Within scalar-relativistic r²SCAN, an isolated pair of neutral Al and Ni atoms (lowest electronic state found) is found to have a highest occupied orbital energy (0.5 Å apart) of -4.76 eV, a highest occupied orbital energy (0.6 Å apart) of -5.16 eV, a highest occupied orbital energy (0.7 Å apart) of -5.02 eV, a highest occupied orbital energy (0.8 Å apart) of -4.64 eV, a highest occupied orbital energy (0.9 Å apart) of -4.25 eV and a highest occupied orbital energy (1 Å apart) of -3.70 eV.

Within transition-state theory on CCSD(T)//PBE0-D3(BJ), the gas-phase reaction InMe2(O2CH) → InHMe2 + CO2 (remark: not checked against measurements) is found to have a log10 of the high-pressure rate constant in s⁻¹ (200 °C) of -4.0, a log10 of the high-pressure rate constant in s⁻¹ (300 °C) of -0.9 and a log10 of the high-pressure rate constant in s⁻¹ (400 °C) of 1.2.

Within HSE06, N occupying the oxygen site in amorphous 10:1:1 In-Ga-Zn oxide (O site, originally CN = 3 with r(O–In) = 2.01, 2.12, 2.14 Å, E_C − E_F = 0, w.r.t. ½N2 and ½O2) (remark: a learned potential made the glass; not checked against measurements, and a related check on crystals missed; a single hole may be bound too weakly; one site in one model) is found to have a formation energy (charge 0) of 4.73 eV.

C (Fd-3m, no. 227) (pure shear stress on the (111) plane in the [-1-12] direction) was studied in r2SCAN (remark: this method missed its lab check), where its ratio of the ideal strength to the shear modulus equals 0.263.

gaseous V(OH)2 (name: dihydroxovanadium) was studied in CCSD(T)//ωB97X-D3(BJ) (remark: not checked against measurements), where its vertical ionization energy equals 7.84 eV, its adiabatic ionization energy equals 7.66 eV and its vertical electron affinity equals 0.18 eV.

The reaction Si-O + NH3 → Si-NH2 + H-O of one molecule with one Si-O bond in SiOₓ glass (x = 1.75, simulated as Si40O70) (bond with the minimum transition-state energy among those sampled) was studied in r²SCAN+rVV10 (remark: barely checked against measurements; the glass is a bond-switching model; probably about 0.2 eV too low, to judge by coupled cluster on molecules), where its activation barrier (from the molecule's lowest state beside the bond) equals 1.01 eV.

Within r²SCAN+rVV10, the band of the O-H stretch of hydrogen-bonded OH bonded to Si (3 modes per cell) at the reacting site before the step O-H* + SiMe3(NMe2) → O-SiMe3* + HNMe2 on OH-terminated 4H-SiC(0001) (one OH per surface Si atom) (in-plane cell area of 1.0 nm²) (remark: an idealized termination) is found to have a harmonic wavenumber (intensity-weighted mean) of 3648 cm-1 and a harmonic wavenumber with D in place of H of 2655 cm-1.

Within PBE0-D3(BJ)//ωB97X-D3(BJ), the gas-phase dissociative ionization e⁻ + Si(OMe)3(O2CH) → Si(OMe)3⁺ + O2CH + 2 e⁻ (remark: not checked against measurements) is found to have a thermochemical threshold energy at 0 K of 11.38 eV.